Simulation summary

Crystal & Space group & System & observed & Functional & Remark & Result \\
\hline
HfSnS₄ & No. 164 & - & - & LDA+U & - & calculated min. direct gap 1.445 eV \\
Ba2LaLi3O7 & Pmmm & - & - & PET-OMat-S (machine-learned potential) & without LO-TO splitting & maximum zone-center phonon frequency (no LO-TO splitting) 613 cm⁻¹ \\
ZrTiN₂Cl₂ & No. 25 & - & - & WC & doubtful & harmonic mean of the directional hole effective masses 0.459 m₀ \\
Mg₃ZnO₄ & No. 221 & - & - & LAK & doubtful: it includes the strain energy of another functional's geometry & energy relative to the R-3m phase 0.32 meV atom⁻¹ \\
TaWSSe3 & P3m1 & - & - & r²SCAN+rVV10 & doubtful: it includes the strain energy of another functional's geometry & formation energy -0.8 eV atom⁻¹ \\
NiPtAl6 & P-6m2 & - & - & PBE & - & calculated density 5.581 g/cm3; average nearest-neighbor distance ⟨dNN⟩ 2.484 Å; unit-cell edge length a 4.315 Å; c lattice constant 7.670 Å; average distance from the Pt site to its 11 nearest neighbors 2.705 Å \\
Cd₃ZnSe₄ & No. 6 & - & - & LDA & - & calculated band-gap energy 0.4 eV \\
t-ZrO₂ & - & +2% uniaxial strain along [001], other dimensions held & unstrained ZrO2 (tetragonal, P42/nmc): band gap 5.8 eV & GW (G0W0 from PBE) & - & calculated band-gap energy 5.6 eV \\
Ru₂Ni & No. 12 & -1.5% biaxial strain in the (001) plane & - & PBEsol & - & volume 12 Å³ per atom \\
PdAuPb₄ & No. 97 & +2.4% biaxial strain in the (001) plane & - & EAM (force field) & doubtful: it relaxed to a cell whose proportions differ from the given one's by over 8% & volume 26 Å³ per atom \\
RbAu3O2 & P-3m1 & - & - & PBE & - & volume 27 Å³ per atom \\
Pb2TiNbO6 & P4/mmm & - & - & SevenNet-l3i5 (machine-learned potential) & without LO-TO splitting & maximum zone-center phonon frequency (no LO-TO splitting) 547 cm⁻¹ \\
Al₂NP & No. 160 & +1.2% biaxial strain in the (0001) plane & - & PBEsol & without LO-TO splitting & maximum zone-center phonon frequency (no LO-TO splitting) 640 cm⁻¹ \\
TiNb & No. 59 & - & - & PBEsol & - & formation energy 0.1 eV atom⁻¹ \\
BiCrMn₆O₁₂ & No. 8 & - & - & PBE+U & - & calculated k-mesh bandgap (can be wider than the actual bandgap, values under 0.1 eV given as 0) 0.00 eV \\
InGaAl2Sb4 & Cm & -0.5% uniaxial strain along [001] & - & PBEsol & - & volume 30 Å³ per atom \\
Li2SbNbO6 & R-3 & - & - & PET-OMAD-S (machine-learned potential) & - & lowest zone-centre optic mode frequency (negative when imaginary) 101.0 cm⁻¹ \\
LaYAl₂O₆ & No. 155 & - & - & LDA & doubtful: it includes the strain energy of another functional's geometry & formation energy -3.6 eV atom⁻¹ \\
Mo₄CP₂ & No. 189 & - & - & PBEsol & - & volume 13 Å³ per atom \\
SiGe3O8 & C2 & +2% uniaxial strain along [010] & - & HSE06 & - & calculated min. direct gap 5.778 eV \\
Al₂PAs & No. 6 & - & - & PBEsol & - & formation energy -0.5 eV atom⁻¹ \\
HgZnSnS₄ & No. 82 & -1.5% uniaxial strain along [110] & - & PBEsol & - & calculated min. direct gap 1.165 eV \\
Na₂Be₂O₃ & No. 14 & +2.25% shear strain between [001] and [010] & - & r2SCAN & - & calculated min. direct gap 5.169 eV \\
MoFe2B4 & Immm & - & - & r2SCAN & - & D(E) averaged from about 0.2 eV below to about 0.2 eV above EF 0.422 states/eV per atom; spin polarization around the Fermi energy -40.75 %; max. atomic spin moment ms 1.263 Bohr magnetons \\
IrCo2Si6 & P-3m1 & - & - & LAK & - & calculated band-gap energy 0.0 eV \\
Mg₂PbSnS₄ & No. 65 & - & - & PBEsol & - & volume 22 Å³ per atom \\
Sc6InN7 & R-3m & +2% biaxial strain in the (0001) plane, other dimensions held & - & PBEsol & - & E_strain 13.90 meV atom⁻¹; average in-plane normal stress (+ tensile, − compressive) 9.675 GPa \\
TaPdGe & No. 129 & - & - & PBE & - & volume 17 Å³ per atom \\
CsNiMo₂O₈ & No. 147 & - & - & PBE+U & - & max. atomic spin moment ms 1.650 Bohr magnetons \\
Tl₂SnPbI₆ & No. 83 & - & - & PET-OMAD-S (machine-learned potential) & - & stiffness matrix element C11 22.63 GPa; stiffness matrix element C12 24.41 GPa; stiffness matrix element C13 7.42 GPa; stiffness matrix element C33 55.53 GPa; stiffness matrix element C44 4.97 GPa \\
Hf₃ZrS₈ & No. 25 & - & - & PBEsol & - & calculated min. direct gap 0.667 eV \\
BiGa & No. 225 & - & - & rSCAN & - & D(E) averaged from about 0.2 eV below to about 0.2 eV above EF 0.564 states/eV per atom; avg. Fermi velocity vF 12.81 10⁵ m/s \\